Calculated properties

With SevenNet-l3i5 (machine-learned potential), we obtain for InB4As5 [R3m] (remark: doubtful: it relaxed to a cell whose proportions differ from the given one's by over 8%) a GH of 36.05 GPa, a modulus of elasticity (Hill average) of 95.01 GPa, a single-crystal elastic constant C11 of 152.1 GPa, a single-crystal elastic constant C12 of 63.67 GPa, a single-crystal elastic constant C13 of 54.51 GPa and a single-crystal elastic constant C33 of 134.4 GPa.

Calculations on Ru2RhNiAl4 [R-3m] ([0001] axis strained uniaxially by -1%) with PBE yield a cell parameter a of 4.216 Å, a c of 20.39 Å, a theoretical density of 7.490 g/cc, an average nearest-neighbour interatomic distance of 2.521 Å, a d_min(Rh–first shell) of 2.552 Å and a longest Rh–neighbour distance in the first coordination sphere of 2.583 Å.

With MACE-MPA-0 (machine-learned potential), we obtain for Sr3Co2O5Cl2 [I4/mmm] (+2% biaxial strain in the (001) plane) an energy relative to the unstrained structure of 5.163 meV per atom and a ⟨σ∥⟩ (tension positive) of 2.608 GPa.

Calculations on Co3RhAl4 [Im-3m] with r²SCAN yield a ΔHf of -0.69 eV per atom.

With MACE-MPA-0 (machine-learned potential), we obtain for CuZnAlP2 [Pmmm] a softest optical mode frequency at q = 0 (negative if unstable) of 73.20 cm⁻¹.

With PET-OMat-S (machine-learned potential), we obtain for PtPdSi [F-43m] (on the lattice of PtCoSi) a GH of 66.45 GPa, a modulus of elasticity (Hill average) of 186.2 GPa, a single-crystal elastic constant C11 of 401.9 GPa, a single-crystal elastic constant C12 of 271.4 GPa, a single-crystal elastic constant C44 of 67.26 GPa and a Poisson's ratio (Hill) of 0.401.

Calculations on TiWO5 [Amm2] (-0.75% (100) biaxial strain) with MACE-MPA-0 (machine-learned potential) yield a mean atomic volume of 13.4 A^3/atom.

With PET-MAD-S 1.6 (machine-learned potential), we obtain for K2CdZnBi2 [P-6m2] a GH of 15.71 GPa, a modulus of elasticity (Hill average) of 38.04 GPa, a single-crystal elastic constant C11 of 67.93 GPa, a single-crystal elastic constant C12 of 19.39 GPa, a single-crystal elastic constant C13 of 9.93 GPa and a single-crystal elastic constant C33 of 20.12 GPa.

Calculations on Sc3Ga2AlN6 [Cm] ((100) biaxial strain, ε∥ = +1.6%, ε⊥ = 0) with PBEsol0 yield a calculated band gap of 3.99 eV.

With PET-MAD-S 1.6 (machine-learned potential), we obtain for NbMo3As4 [Pm] ((001) biaxial strain, ε∥ = +1%, ε⊥ = 0) an energy relative to the unstrained structure of 2.956 meV per atom and a ⟨σ∥⟩ (tension positive) of 2.776 GPa.

With SevenNet-0 (machine-learned potential), we obtain for a sheet of GeS (+0.5% biaxial strain in its plane) (remark: without LO-TO splitting) an ω_max(Γ) of 229 cm⁻¹.

Calculations on CdZnSeTe [P3m1] ([1-100] axis strained uniaxially by -1.5%) with Stillinger-Weber (force field) yield a mean atomic volume of 27.9 A^3/atom.